First-principles data

## 3C-SiC (space group F4̄3m, no. 216), W interstitial defect (Wᵢ), at the global minimum of its migration energy profile
DFT (r2SCAN) results
remark: not checked against measurements
lowest principal elastic dipole moment at charge +1 and E_F = E_v (positive sign: defect expands the lattice): 21.1 eV
intermediate principal value of the elastic dipole tensor (positive = expansive) for charge state +1, Fermi level at the VBM: 36.5 eV
largest eigenvalue of the defect force-dipole tensor at charge +1, with the Fermi level at the valence band edge (positive when the defect expands the lattice): 36.7 eV

## monoclinic HfO₂ (space group P2₁/c, no. 14), H-F pair (Hᵢ–F_{O}), lowest-energy configuration for each charge state
hybrid DFT (HSE06) results
remark: the pair may not be bound; not checked against measurements
lowest principal elastic dipole moment at charge +2 and E_F = E_v (positive sign: defect expands the lattice): -3.9 eV
intermediate principal value of the elastic dipole tensor (positive = expansive) for charge state +2, Fermi level at the VBM: 3.7 eV
largest eigenvalue of the defect force-dipole tensor at charge +2, with the Fermi level at the valence band edge (positive when the defect expands the lattice): 9.3 eV

## InGaZnO₄ (space group P2/m, no. 10), W-Li pair (WIn–LiZn), no cation disorder, lowest-energy defect geometry at each charge
DD-r2SCAN results
remark: the supercell may bias an open shell's anisotropy; not checked against measurements
lowest principal elastic dipole moment at charge +1 and E_F = E_v (positive sign: defect expands the lattice): -8.2 eV
intermediate principal value of the elastic dipole tensor (positive = expansive) for charge state +1, Fermi level at the VBM: -4.2 eV
largest eigenvalue of the defect force-dipole tensor at charge +1, with the Fermi level at the valence band edge (positive when the defect expands the lattice): -0.1 eV

## alpha-GaN, F-As pair (FN–AsN), lowest-energy configuration for each charge state
hybrid DFT (HSE06) results
remark: not checked against measurements
lowest principal elastic dipole moment at charge +2 and E_F = E_v (positive sign: defect expands the lattice): 23.5 eV
intermediate principal value of the elastic dipole tensor (positive = expansive) for charge state +2, Fermi level at the VBM: 30.9 eV
largest eigenvalue of the defect force-dipole tensor at charge +2, with the Fermi level at the valence band edge (positive when the defect expands the lattice): 33.6 eV